compound, space group, system, functional, remark, principal ³¹P hyperfine value (smallest in size) [MHz], principal ³¹P hyperfine value (middle in size) [MHz], principal ³¹P hyperfine value (largest in size) [MHz]
zinc-blende InP, F-43m, "P on In's site next to a vacancy of In, charge 0, spin 1/2, about Cs symmetry, nucleus: P with 4 In at 2.56 to 2.58 Å, 4.07 Å from the atom with the most spin, mean of 2 alike", HSE06, "a lower, rearranged state exists; the isotropic part lacks core polarization", 18.9, 19.5, 64.0